Computed values

gas-phase reaction GeBr3 → GeBr2 + Br by a collision-limit estimate on ωB97M-V//PBE0-D3(BJ) (remark: not checked against measurements) => log10 of the upper-bound first-order rate constant (s⁻¹) in the high-pressure limit at 200 °C 1.7, log10 of the upper-bound first-order rate constant (s⁻¹) in the high-pressure limit at 300 °C 4.3, log10 of the upper-bound first-order rate constant (s⁻¹) in the high-pressure limit at 400 °C 6.1